According to DFT (r2SCAN), amorphous Hf<sub>0.48</sub>Ta<sub>0.27</sub>Mg<sub>0.25</sub>O<sub>1.885</sub> (remark: a learned potential made the glass) has an ε(0) of 19.1.